First-principles data

Nb5N6 (P63/mcm) | DFT (r2SCAN) | directionally averaged linear thermal expansion coefficient αL at 1000 K: 7.9 ppm/°C | directionally averaged linear thermal expansion coefficient αL at 1300 K: 8.0 ppm/°C
Zr(H2PO4)(PO4)·2H2O (P21), electrons | r2SCAN + spin-orbit coupling (remark: The electrons are so heavy that they may hop rather than move in bands, which the calculation assumes) | Seebeck coefficient S at T = 900 K and doping concentration 1e+18 cm⁻³: -820 uV/K | Seebeck coefficient S at T = 900 K and doping concentration 1e+19 cm⁻³: -621 uV/K | Seebeck coefficient S at T = 900 K and doping concentration 1e+20 cm⁻³: -423 uV/K | Seebeck coefficient S at T = 900 K and doping concentration 1e+21 cm⁻³: -228 uV/K
Ga(SO4)F (C2/c) | DFT (r2SCAN) | electron Fröhlich coupling constant: 2.46 | stabilisation energy of the electron polaron: 168 meV | electron-polaron mass m_pol: 0.82 mₑ | dimensionless Fröhlich hole–phonon coupling constant: 5.51 | effective LO phonon energy ħω_LO: 66 meV
Mg3PdO2(BO3)2 (C2/m), at T = 600 K | DFT (r2SCAN) | κ-weighted median phonon group velocity for transport along the most conductive direction: 3.3 km s⁻¹ | median phonon lifetime (heat-carrying modes, κ_max direction): 3.9 ps
Sr5Al9 (R-3m) | DFT (r2SCAN) | room-temperature resistivity: 41.0 μΩ·cm
WMo2Te6 (P3m1) | DFT (r2SCAN) (remark: signs depend on the cell's orientation) | NLO coefficient d22: -6.90 pm/V | NLO coefficient d33: -3.75 pm/V | NLO coefficient d31: 1.10 pm/V
olivine-type Mg2GeSe4 | DFT (r2SCAN) | maximum phonon frequency: 323 cm-1 | highest long-wavelength LO phonon frequency ωLO: 320 cm-1 | mean phonon frequency: 169 cm-1 | Debye temperature from the mean phonon frequency: 323 K | width of the largest phonon bandgap: 0 cm-1 | ZPE: 31.3 meV atom⁻¹
Ag2CuPSe4 (I-4), hole transport | r2SCAN + spin-orbit coupling (remark: The undoped crystal's own electrons and holes change the coefficient by 10 μV/K or more up to 10¹⁸ per cm³ at 600 K and up to 10¹⁹ at 900 K, and the second set's often at heavier doping and lower temperature too. Those values, of which some even have their sign reversed, hang on the gap, and on giving electrons and holes the same relaxation time. r2SCAN usually makes a gap too narrow. HSE06 gives these bands a gap of 1.22 eV) | (S²σ/τ)_max at room temperature: 36 ×10¹⁰ W/(m K² s) | (S²σ/τ)_max at T = 600 K: 64 ×10¹⁰ W/(m K² s) | (S²σ/τ)_max at T = 900 K: 73 ×10¹⁰ W/(m K² s)